r2SCAN on HSE06 geometries run on low quartz (silica), N–N complex (N_O–N_O), charge +1, spin 1/2, about C1 symmetry, nucleus: O with 2 Si at 1.59 to 1.64 Å, 3.59 Å from the atom with the most spin (remark: in a test radical the isotropic part was over 25% off the all-electron value) finished: ¹⁷O hyperfine coupling (Axx + Ayy + Azz)/3 = -15.5 MHz, axial component of the ¹⁷O hyperfine tensor, (A∥ − A_iso)/2 = -2.34 MHz
HSE06 run on HfO₂ (hafnium oxide) (space group Pca2₁, orthorhombic), N substitutional on O (N_O), charge 0, spin 1/2, on the O site with 3 Hf at a mean 2.10 Å, about C1 symmetry, nucleus: O with 3 Hf at 2.03 to 2.14 Å, 2.81 Å from the atom with the most spin (remark: the electron may be partly the host's own) finished: ¹⁷O hyperfine coupling (Axx + Ayy + Azz)/3 = -9.38 MHz, axial component of the ¹⁷O hyperfine tensor, (A∥ − A_iso)/2 = -3.99 MHz, e²qQ/h for ¹⁷O = 1.97 MHz, electric field gradient asymmetry parameter = 0.73, net spin within the atom's Voronoi cell = 0.022 electrons, s-projected spin magnetization within the atom's PAW sphere = 0.001 electrons